Simulation summary

formula, symmetry, system, method, remark, result
"fluorinated wz-ZnO(10-10), 11.9 F/nm²", -, "etch step *ZnF + *O + HF(g) + HF(g) → *ZnF-F + *O-H + HF(g), where F is shared with Zn and Zn (HF splitting its H-F bond over ZnF and O, with a second HF as the proton's relay), at a site with one Zn that starts bonded to O at 1.88, O at 1.93, O at 1.99 and F at 2.05 Å, 1.34 nm² cell", r²SCAN+rVV10, "the surface is metastable, as it has a lower form", length of the newly formed Zn–F bond in the product 2.04 angstrom; length of the newly formed O–H bond in the product 0.97 angstrom
α-Al2O3, R-3c, "vanadium (V, which isn't a vacancy) on Al's site, net spin 0 μB at charge +2 and 1 μB at charge +1", DFT (r2SCAN), such values missed their lab check, "reorganisation energy λ for q = +2, starting at the q = +1 equilibrium geometry 1.07 eV; dimensionless Huang–Rhys coupling constant S for the defect relaxing in charge state +2 from its charge +1 geometry 13; 1D effective phonon energy ħΩ, charge +2, +2/+1 CCD 70 meV; reorganisation energy λ for q = +1, starting at the q = +2 equilibrium geometry 1.16 eV; dimensionless Huang–Rhys coupling constant S for the defect relaxing in charge state +1 from its charge +2 geometry 14; 1D effective phonon energy ħΩ, charge +1, +2/+1 CCD 71 meV"
"SiO2(101) (α-cristobalite, single SiOH: 4.9 nm⁻²)", -, "C atom (in a molecule with no bond to the surface; bonded to O and Co; one of 6 alike) of intact adsorbed dicobalt hexacarbonyl tert-butylacetylene, coverage 0.61 per nm²", r²SCAN on r²SCAN+rVV10 geometries, "less sure, as electrons probably drifted into a level that the hole pulls down", "Bader charge on core-ionised C, counting the hole's positive charge 0.47 e; gain in QTAIM electron population of the adsorbate due to the core hole (exaggerates the charge transfer) 0.04"
"bare tetragonal SrTiO3(001), SrO-ended", -, "ordered monolayer of the amine C6H7N (R-NH2 → RNH2*, R = phenyl), 2.2 molecules per nm², 2 per cell", r²SCAN+rVV10 on rev-vdW-DF2 geometries, "this kind of calculation missed its lab check; such changes were mostly too negative; protons moved, so the layer isn't quite the equation's product", coating-induced vacuum level shift without band bending 1.04 eV
"CO adsorbed on fluorinated rutile GeO2(110), with 5.6 terminal F and 5.6 bridging F per nm²", -, "coverage 0.93 per nm², intact", ωB97M-V//r²SCAN+rVV10, not checked against measurements; depends on the slab's thickness, "electronic adsorption energy ΔE_ads, exothermic negative -0.17 eV"
amorphous Ga-Zn oxide (Ga:Zn = 1:5), -, "O atom (bonded to 4 Zn; 3.19 Å from the defect) at interstitial H (charge -1; as a hydroxyl; nearest metals Zn at 2.5 Å, Zn at 2.5 Å, Zn at 2.6 Å, Zn at 2.6 Å and Zn at 2.9 Å)", DFT (r2SCAN), "not checked against measurements; a learned potential made the glass; it may ionize in a larger cell; metals trap two of the electrons, and in HSE06 such forms are almost never as stable as charge +1; includes a lasting rearrangement of the glass; without the cell's charged background, about 0.2 eV higher per unit of positive charge; with the core hole its sign may differ", initial-state oxygen 1s core-electron binding energy minus its mean value in the film without defects -0.25 eV; initial-state O 1s core-level binding energy shift relative to the same atom in the defect-free structure 0.06 eV
layered hexagonal (held flat) ZnO with Y on 4.17% of the cation sites and compensating vacancies on 2.08% of the cation sites, -, "stress-free, one quasi-random Zn45Y2O48 cell", DFT (r2SCAN), not checked against measurements, lattice constant a 3.439 angstrom; c 4.453 angstrom
As at the Σ11 (332)[1-10] symmetric tilt grain boundary in bcc Mo, -, "most stable site, one solute atom per 0.93 nm²", DFT (r2SCAN), -, d_min(As-Mo) at the As solute 2.52 angstrom; QTAIM charge of the As solute -0.94 e; site volume of the As solute from Voronoi tessellation 15.7 Å³